First-principles data

r²SCAN+rVV10 gives Ca6Au2NS [P2_1/c, #14] a mean atoms-in-molecules (AIM) basin volume for Ca of 15.4 Å³, a mean atoms-in-molecules (AIM) basin volume for Au of 51.1 Å³, a mean atoms-in-molecules (AIM) basin volume for N of 21.2 Å³ and a mean atoms-in-molecules (AIM) basin volume for S of 32.0 Å³.

DFT (r2SCAN) gives NbNi4Al3 [R-3m, #166] an atomic volume of 13 A^3/atom.

r²SCAN+rVV10 predicts that Rb2CdGaSb2 [Ibam] has an unscreened free-electron (Drude) plasma energy of 2.47 eV, a lowest principal unscreened plasma frequency of 0.09 eV, a lowest plasmon energy of 0.79 eV, an interband absorption onset energy of 0.77 eV, a width of the transparent region above the plasmon frequency of 0.00 eV and a fraction of incident sunlight absorbed by an opaque specimen of 62 %.

DFT (r2SCAN) gives KCu2VS4 [Ama2, #40] a shear modulus of 12.1 GPa, a Young's modulus of elasticity of 31.6 GPa, a Poisson's ratio (μ) of 0.30, a mass per unit volume of 3.24 g/cc, a B of 24.7 GPa and a universal elastic anisotropy index of 1.6.

DFT (r2SCAN) predicts that ZnBeSe2 [Cm, #8] has an E_hull of 19 meV atom⁻¹, an E_coh of 3.46 eV per atom and a mass per unit volume of 4.87 g/cc.

DFT (r2SCAN) predicts that Mg2AuGa2 [C2/m] has a Re(ε) at 633 nm of -5.5 and an ε_2 at 633 nm of 23.

DFT (r2SCAN) gives Ni5Rh4Cu [C2/m, #12] a Cu magnetic moment of 0.11 μ_B.

DFT (r2SCAN) gives Fe14AlSi [P4/mmm] a computed band-gap energy of 0.0 eV.